Calculated properties

RPBE run on BAs (F-43m), in tension along [211], other stresses relaxed (remark: the same calculation in r2SCAN missed its lab check) finished: ideal tensile strength (first peak of the true stress) = 26.1 GPa
HSE06-D3(BJ)//r2SCAN+rVV10 run on Si0.5Ge0.5(100)-(2×1), with one F on each dimer atom, etch step (*Si)2(*SiF)GeF + HF(g) → (*Si)2GeF2 + *SiHF (HF breaking the Ge-Si dimer bond), at a site where one Ge atom starts bonded to F at 1.74, Si at 2.40, Si at 2.41, Si at 2.46 Å, 1.22 nm² cell (remark: not checked against measurements; one random arrangement of the alloy) finished: adsorption energy before reaction (negative if bound) = -0.46 eV